First-principles data

When the sublimation 1/2 Ga2(dmae)2(Me)4(s) → GaC6H16NO(g) (molecular crystal, space group Pna21, hypothetical packing copied from the In analogue) is calculated with rev-vdW-DF2 (remark: this method missed its lab check on differences between like compounds), the change in zero-point energy on sublimation is -3.4 kJ/mol. We ran rev-vdW-DF2 on the sublimation Ga2(mmp)2Cl4(s) → Ga2(mmp)2Cl4(g) (molecular solid, space group: P21/c, formula units per primitive cell: 2) (remark: this method missed its lab check on differences between like compounds) and found that its change in zero-point energy on sublimation is -4.0 kJ/mol. We ran rev-vdW-DF2 on the W(C2H4)2(CO)4 crystal (molecular crystal, space group Aea2, 2 formula units per primitive cell) (remark: this method missed its lab check on differences between like compounds) and found that its change in zero-point energy on sublimation is -3.7 kJ/mol. We ran rev-vdW-DF2 on the release of one mole of MnC5O5 gas from 1/2 mol of crystalline Mn2(CO)10 (molecular solid, space group: C2/c, formula units per primitive cell: 2) (remark: this method missed its lab check on differences between like compounds) and found that its change in zero-point energy on sublimation is -5.9 kJ/mol.